Crystal, Symmetry, Case, Method, Remark, Result
tetragonal Cd4S3Te, "P-4m2, tetragonal", "neutral V_Te center, periodic cell with 32 atoms", optB86b-vdW, -, calculated largest energy gap near the Fermi level 0.769 eV; calculated HOMO-LUMO gap 0.769 eV
weberite calcium pyroantimonate, -, "S_O center (2-fold site), on 1 of 28 sublattice sites", HSE06, -, a-axis length 7.471 angstrom; b 10.26 angstrom; unit-cell parameter c 7.468 angstrom; mean dopant-site bond length (CN = 2) 2.345 angstrom; relative change in volume per atom 2.532 %
rhombohedral CuCo3Ni2S8, "R3m, rhombohedral", -, r2SCAN, -, average DOS within approximately ±0.4 eV of the Fermi level 0.450 states/eV per atom
tetragonal ThCo9Si2, "I4_1/amd, tetragonal", "Fe_Co center (10-fold site), on 1 of 18 sublattice sites", PBEsol, -, a-axis length 9.609 angstrom; unit-cell parameter c 6.193 angstrom; mean dopant-site bond length (CN = 10) 2.449 angstrom; relative change in volume per atom 0.264 %
NbMo8, I4/mmm, "(110) surface, 13.3 Å film", r²SCAN+D3(BJ), -, calculated E_gap 0.00 eV
tetragonal ZrNbSb (001), "I4/mmm, tetragonal", 7.4 Å thick film, r2SCAN, -, electron work function 3.17 eV
triclinic Ir3RhP8, "P1, triclinic", -, HSE06, -, formation energy -0.90 eV/atom
hexagonal YAuSi, "P6_3mc, hexagonal", "Zr_Y center, on 1 of 8 sublattice sites", r2SCAN, doubtful, energy of substitution 1.14 eV
ZrMoWO8, Cm, -, HSE06, -, median photon energy of the optical transitions 7.989 eV
MgCd3Te4, P-43m, -, PBEsol+D3(BJ), -, Poisson's ratio from the Hill-averaged bulk and shear moduli 0.375; polycrystalline longitudinal sound velocity 3.321 km s⁻¹; polycrystalline transverse sound velocity 1.486 km s⁻¹; θ_D from elastic constants 155.1 K
Bi2O2Te, I4/mmm, "Lu substituting for Bi, 1 in 10", HSE06, doubtful: it includes the strain energy of another functional's geometry, energy of substitution -5.50 eV
Pd7InBi2Te2, I4/mmm, -, BEEF-vdW, -, average DOS within approximately ±0.4 eV of the Fermi level 0.419 states/eV per atom